Q: What does r2SCAN give for YMg4Rh5 [P4/mmm]?
A: The unscreened Drude plasma frequency ħω_p is 5.76 eV, the minimum unscreened ħω_p over polarizations is 4.82 eV, the lowest plasmon energy is 14.09 eV, the plasmonic FOM (−Re ε/Im ε) at 633 nm is 0.47, the total solar absorptance of an opaque surface is 35 % and the luminous transmittance of a 10 nm thick film is 34 %.

Task: estimate the r2SCAN result for Ni$_2$IrCu [Cmmm].
Answer: spectral width of the indefinite-permittivity range 0.00 eV and average imaginary part of the interband relative permittivity (800–2500 nm) 59

Q: What does r2SCAN+rVV10 give for BiZnO$_2$F [P2$_1$/m]?
A: The incompressibility is 53 GPa.

Q: What does r2SCAN+rVV10 give for ZrTi2Te6 [P-31m] (remark: metallic, and in good metals electrons carry most of the heat)?
A: The bulk modulus divided by modulus of rigidity is 1.52, the compressional wave velocity is 3.03 km s⁻¹, the sound velocity v$_T$ (shear mode) is 1.79 km s⁻¹, the average acoustic velocity is 1.99 km s⁻¹, the Debye temperature θ$_D$ is 194 K and the κ$_{ph}$,min is 0.39 W/mK.

Task: estimate the r2SCAN result for TiIr$_2$Pt [P4/mmm].
Answer: imaginary part of the interband dielectric function at 0.5 eV 4.3, imaginary part of the interband dielectric function at 0.75 eV 19, imaginary part of the interband dielectric function at 1 eV 32, imaginary part of the interband dielectric function at 1.25 eV 29, imaginary part of the interband dielectric function at 1.5 eV 26 and imaginary part of the interband dielectric function at 2 eV 51

Q: What does r2SCAN+rVV10 give for BiBrCl$_4$ [C2/c]?
A: The principal EFG component V$_{zz}$ at the Bi site is 12.3 ×10²¹ V/m², the Bi quadrupolar asymmetry parameter η$_Q$ is 0.07, the Bi quadrupolar coupling constant C$_Q$ (absolute value) is 125 MHz, the highest Bi NQR frequency is 20.9 MHz, the principal EFG component V$_{zz}$ at the Br site is 122 ×10²¹ V/m² and the Br quadrupolar asymmetry parameter η$_Q$ is 0.01.

Q: What does r2SCAN give for RbNaOsF6 [P312]?
A: The atomisation energy per atom including spin-orbit effects is 4.12 eV atom⁻¹.

Task: estimate the r2SCAN+SOC result for CoRhZnGe [F-43m].
Answer: magnetocrystalline anisotropy K -0.49 MJ/m³ and anisotropy energy E$_{ani}$ -0.15 meV per magnetic atom

Q: What does r2SCAN+SOC give for MgZrN2 [R-3m]?
A: The valence-band spin splitting is 0.00 meV, the linear-in-k valence-band spin-splitting parameter is 0.00 eV Å, the spin splitting Δ$_{CB}$ is 0.00 meV and the spin-splitting coefficient α$_{CB}$ is 0.00 eV Å.

Q: What does r2SCAN give for Sr$_2$PtSi$_3$ [Fmmm]?
A: The average imaginary part of the interband relative permittivity (800–2500 nm) is 20.

Task: estimate the r2SCAN result for Sr$_3$Ca$_{12}$Ag [P4/mmm].
Answer: net spin moment 0.08 μB per atom

Q: What does r2SCAN give for K$_2$ThW$_3$O$_{12}$ [R-3m]?
A: The valence-band hole effective mass within the ab plane is 3.3 mₑ and the hole effective mass along the c axis is 1.3 mₑ.